First-principles data

- 3C-SiC, W_C center, q = +4, W relaxed off-site to a vacancy–interstitial-like geometry, no electron–phonon scattering, defect density 1e20 cm⁻³: HSE06 (partly with r2SCAN force constants) + T-matrix and Boltzmann transport (remark: the same calculation in r2SCAN missed its lab check on dopants that give free carriers; the defect's scattering is probably a little low) mean phonon-defect scattering rate at 2 THz (force-constant perturbation only) 1.7 ns⁻¹, mean phonon-defect scattering rate at 3 THz (force-constant perturbation only) 17 ns⁻¹, mean phonon-defect scattering rate at 4 THz (force-constant perturbation only) 240 ns⁻¹, mean phonon-defect scattering rate at 6 THz (force-constant perturbation only) 170 ns⁻¹, mean phonon-defect scattering rate at 8 THz (force-constant perturbation only) 210 ns⁻¹, mean phonon-defect scattering rate at 12 THz (force-constant perturbation only) 240 ns⁻¹
- AlN, Ti_Al center, charge-neutral paramagnetic centers with 1 unpaired electron, N_def = 1×10^20 cm^-3: PBEsol (partly with r2SCAN force constants) + T-matrix and Boltzmann transport (remark: the same calculation in r2SCAN missed its lab check; leaves out scattering by the defect's spin or reorientation; the force constants are rough; sensitive to a small gap between the defect's levels) mean phonon-defect scattering rate at 2 THz (force-constant perturbation only) 0.94 ns⁻¹, mean phonon-defect scattering rate at 3 THz (force-constant perturbation only) 8.5 ns⁻¹, mean phonon-defect scattering rate at 4 THz (force-constant perturbation only) 120 ns⁻¹, mean phonon-defect scattering rate at 6 THz (force-constant perturbation only) 99 ns⁻¹, mean phonon-defect scattering rate at 8 THz (force-constant perturbation only) 64 ns⁻¹, mean phonon-defect scattering rate at 12 THz (force-constant perturbation only) 46 ns⁻¹
- zinc-blende InAs (F-43m), B on In's site, neutral, 1e20 defects/cm³: HSE06 (partly with r2SCAN force constants) + T-matrix and Boltzmann transport (remark: the same calculation in r2SCAN missed its lab check) mean phonon-defect scattering rate at 0.5 THz (force-constant perturbation only) 0.061 ns⁻¹, mean phonon-defect scattering rate at 1 THz (force-constant perturbation only) 1.8 ns⁻¹, mean phonon-defect scattering rate at 1.5 THz (force-constant perturbation only) 23 ns⁻¹, mean phonon-defect scattering rate at 2 THz (force-constant perturbation only) 68 ns⁻¹
- BN (F-43m), Ta on B's site, charge +2, no free-carrier scattering, 1e20 defects/cm³: HSE06 (partly with r2SCAN force constants) + T-matrix and Boltzmann transport (remark: the same calculation in r2SCAN missed its lab check on dopants that give free carriers; the defect's scattering is probably a little low; from a small supercell, whose images affect the defect strongly) mean phonon-defect scattering rate at 3 THz (force-constant perturbation only) 1.2 ns⁻¹, mean phonon-defect scattering rate at 4 THz (force-constant perturbation only) 4.4 ns⁻¹, mean phonon-defect scattering rate at 6 THz (force-constant perturbation only) 37 ns⁻¹, mean phonon-defect scattering rate at 8 THz (force-constant perturbation only) 260 ns⁻¹, mean phonon-defect scattering rate at 12 THz (force-constant perturbation only) 230 ns⁻¹, mean phonon-defect scattering rate at 16 THz (force-constant perturbation only) 150 ns⁻¹
- Si, Bi_Si center, net charge +1 per defect, number density 1 x 10^20/cm^3, scattering by free charge carriers excluded: PBEsol (partly with r2SCAN force constants) + T-matrix and Boltzmann transport (remark: the same calculation in r2SCAN missed its lab check on dopants that give free carriers; from a small supercell, whose images affect the defect strongly) mean phonon-defect scattering rate at 1 THz (force-constant perturbation only) 0.013 ns⁻¹, mean phonon-defect scattering rate at 1.5 THz (force-constant perturbation only) 0.079 ns⁻¹, mean phonon-defect scattering rate at 2 THz (force-constant perturbation only) 0.35 ns⁻¹, mean phonon-defect scattering rate at 3 THz (force-constant perturbation only) 18 ns⁻¹, mean phonon-defect scattering rate at 4 THz (force-constant perturbation only) 59 ns⁻¹, mean phonon-defect scattering rate at 6 THz (force-constant perturbation only) 35 ns⁻¹
- C (Fd-3m), interstitial H, neutral, 1 unpaired electron, 1e20 defects/cm³: HSE06 (partly with r2SCAN force constants) + T-matrix and Boltzmann transport (remark: the same calculation in r2SCAN missed its lab check; leaves out scattering by the defect's spin or reorientation; from a small supercell, whose images affect the defect strongly) mean phonon-defect scattering rate at 4 THz (force-constant perturbation only) 0.061 ns⁻¹, mean phonon-defect scattering rate at 6 THz (force-constant perturbation only) 0.34 ns⁻¹, mean phonon-defect scattering rate at 8 THz (force-constant perturbation only) 1.2 ns⁻¹, mean phonon-defect scattering rate at 12 THz (force-constant perturbation only) 9.8 ns⁻¹, mean phonon-defect scattering rate at 16 THz (force-constant perturbation only) 73 ns⁻¹, mean phonon-defect scattering rate at 24 THz (force-constant perturbation only) 54 ns⁻¹
- GaN, F_N center, zero net charge, vacancy-interstitial-type complex with fluorine off-center, concentration 1x10^20 cm^-3: HSE06 (partly with r2SCAN force constants) + T-matrix and Boltzmann transport (remark: the same calculation in r2SCAN missed its lab check; rough, as an atom is too loosely held to be harmonic) mean phonon-defect scattering rate at 1 THz (force-constant perturbation only) 0.61 ns⁻¹, mean phonon-defect scattering rate at 1.5 THz (force-constant perturbation only) 5.8 ns⁻¹, mean phonon-defect scattering rate at 2 THz (force-constant perturbation only) 110 ns⁻¹, mean phonon-defect scattering rate at 3 THz (force-constant perturbation only) 110 ns⁻¹, mean phonon-defect scattering rate at 4 THz (force-constant perturbation only) 56 ns⁻¹, mean phonon-defect scattering rate at 6 THz (force-constant perturbation only) 66 ns⁻¹
- cubic In2O3, Rh_In center, In site with S6 symmetry, neutral charge state, defect concentration 1 × 10²⁰ cm⁻³: HSE06 (partly with r2SCAN force constants) + T-matrix and Boltzmann transport (remark: the same calculation in r2SCAN missed its lab check) mean phonon-defect scattering rate at 0.5 THz (force-constant perturbation only) 0.0082 ns⁻¹, mean phonon-defect scattering rate at 1 THz (force-constant perturbation only) 0.11 ns⁻¹, mean phonon-defect scattering rate at 1.5 THz (force-constant perturbation only) 0.46 ns⁻¹, mean phonon-defect scattering rate at 2 THz (force-constant perturbation only) 1.4 ns⁻¹, mean phonon-defect scattering rate at 3 THz (force-constant perturbation only) 17 ns⁻¹, mean phonon-defect scattering rate at 4 THz (force-constant perturbation only) 26 ns⁻¹
- α-Al2O3 (R-3c), Zn on Al's site, charge -1, no free-carrier scattering, 1e20 defects/cm³: PBEsol (partly with r2SCAN force constants) + T-matrix and Boltzmann transport (remark: the same calculation in r2SCAN missed its lab check on dopants that give free carriers; the defect's scattering is probably a little low) mean phonon-defect scattering rate at 2 THz (force-constant perturbation only) 0.14 ns⁻¹, mean phonon-defect scattering rate at 3 THz (force-constant perturbation only) 0.74 ns⁻¹, mean phonon-defect scattering rate at 4 THz (force-constant perturbation only) 2.7 ns⁻¹, mean phonon-defect scattering rate at 6 THz (force-constant perturbation only) 47 ns⁻¹, mean phonon-defect scattering rate at 8 THz (force-constant perturbation only) 70 ns⁻¹, mean phonon-defect scattering rate at 12 THz (force-constant perturbation only) 97 ns⁻¹
- GaAs, W_i center, charge q = 0, n_def = 1×10²⁰ cm⁻³: HSE06 (partly with r2SCAN force constants) + T-matrix and Boltzmann transport (remark: the same calculation in r2SCAN missed its lab check; from a small supercell, whose images affect the defect strongly) mean phonon-defect scattering rate at 0.5 THz (force-constant perturbation only) 0.042 ns⁻¹, mean phonon-defect scattering rate at 1 THz (force-constant perturbation only) 0.95 ns⁻¹, mean phonon-defect scattering rate at 1.5 THz (force-constant perturbation only) 18 ns⁻¹, mean phonon-defect scattering rate at 2 THz (force-constant perturbation only) 140 ns⁻¹, mean phonon-defect scattering rate at 3 THz (force-constant perturbation only) 100 ns⁻¹, mean phonon-defect scattering rate at 4 THz (force-constant perturbation only) 76 ns⁻¹
- ZnInGaO4 (R3m), Zr_Ga center, ordered approximant, net defect charge +1 e, 1×10²⁶ defects/m³, e-ph scattering omitted: PBEsol (partly with r2SCAN force constants) + T-matrix and Boltzmann transport (remark: the same calculation in r2SCAN missed its lab check on dopants that give free carriers; the defect's scattering is probably a little low; the real, disordered material conducts heat much less well) mean phonon-defect scattering rate at 0.5 THz (force-constant perturbation only) 0.0050 ns⁻¹, mean phonon-defect scattering rate at 1 THz (force-constant perturbation only) 0.079 ns⁻¹, mean phonon-defect scattering rate at 1.5 THz (force-constant perturbation only) 0.41 ns⁻¹, mean phonon-defect scattering rate at 2 THz (force-constant perturbation only) 1.6 ns⁻¹, mean phonon-defect scattering rate at 3 THz (force-constant perturbation only) 27 ns⁻¹, mean phonon-defect scattering rate at 4 THz (force-constant perturbation only) 36 ns⁻¹
- monoclinic Ga2O3, C_O center, threefold-coordinated O site with two tetrahedral Ga neighbors, neutral charge state, C relaxed off-center, defect concentration 1×10²⁰ cm⁻³: PBEsol (partly with r2SCAN force constants) + T-matrix and Boltzmann transport (remark: the same calculation in r2SCAN missed its lab check; the longest shear waves are probably too slow) mean phonon-defect scattering rate at 1 THz (force-constant perturbation only) 0.26 ns⁻¹
- GaP, C_P center, net charge -1 per defect, number density 1 x 10^20/cm^3, scattering by free charge carriers excluded: PBEsol (partly with r2SCAN force constants) + T-matrix and Boltzmann transport (remark: the same calculation in r2SCAN missed its lab check on dopants that give free carriers; the defect's scattering is probably a little low) mean phonon-defect scattering rate at 0.5 THz (force-constant perturbation only) 0.0013 ns⁻¹, mean phonon-defect scattering rate at 1 THz (force-constant perturbation only) 0.035 ns⁻¹, mean phonon-defect scattering rate at 1.5 THz (force-constant perturbation only) 0.31 ns⁻¹, mean phonon-defect scattering rate at 2 THz (force-constant perturbation only) 2.4 ns⁻¹, mean phonon-defect scattering rate at 3 THz (force-constant perturbation only) 40 ns⁻¹
- zinc-blende GeSi, Al_Ge center, ordered approximant, net defect charge -1 e, 1×10²⁶ defects/m³, e-ph scattering omitted: HSE06 (partly with r2SCAN force constants) + T-matrix and Boltzmann transport (remark: the same calculation in r2SCAN missed its lab check on dopants that give free carriers; the real, disordered material conducts heat much less well) mean phonon-defect scattering rate at 0.5 THz (force-constant perturbation only) 0.0028 ns⁻¹, mean phonon-defect scattering rate at 1 THz (force-constant perturbation only) 0.044 ns⁻¹, mean phonon-defect scattering rate at 1.5 THz (force-constant perturbation only) 0.24 ns⁻¹, mean phonon-defect scattering rate at 2 THz (force-constant perturbation only) 1.1 ns⁻¹, mean phonon-defect scattering rate at 3 THz (force-constant perturbation only) 26 ns⁻¹, mean phonon-defect scattering rate at 4 THz (force-constant perturbation only) 18 ns⁻¹
- zinc-blende AlP (F-43m), Cl_P center, net charge +2 per defect, number density 1 x 10^20/cm^3, scattering by free charge carriers excluded: HSE06 (partly with r2SCAN force constants) + T-matrix and Boltzmann transport (remark: the same calculation in r2SCAN missed its lab check on dopants that give free carriers; the defect's scattering is probably a little low) mean phonon-defect scattering rate at 1 THz (force-constant perturbation only) 0.47 ns⁻¹, mean phonon-defect scattering rate at 1.5 THz (force-constant perturbation only) 3.5 ns⁻¹, mean phonon-defect scattering rate at 2 THz (force-constant perturbation only) 26 ns⁻¹, mean phonon-defect scattering rate at 3 THz (force-constant perturbation only) 62 ns⁻¹, mean phonon-defect scattering rate at 4 THz (force-constant perturbation only) 27 ns⁻¹, mean phonon-defect scattering rate at 6 THz (force-constant perturbation only) 41 ns⁻¹
- m-HfO2, Si_Hf center, neutral charge state, relaxed off-site Si, defect density 1e20 cm^-3: PBEsol (partly with r2SCAN force constants) + T-matrix and Boltzmann transport (remark: the same calculation in r2SCAN missed its lab check; the host's anharmonic force constants fit less well than usual; rough, as an atom is too loosely held to be harmonic) mean phonon-defect scattering rate at 1.5 THz (force-constant perturbation only) 20 ns⁻¹, mean phonon-defect scattering rate at 2 THz (force-constant perturbation only) 39 ns⁻¹, mean phonon-defect scattering rate at 3 THz (force-constant perturbation only) 80 ns⁻¹, mean phonon-defect scattering rate at 4 THz (force-constant perturbation only) 91 ns⁻¹, mean phonon-defect scattering rate at 6 THz (force-constant perturbation only) 99 ns⁻¹, mean phonon-defect scattering rate at 8 THz (force-constant perturbation only) 140 ns⁻¹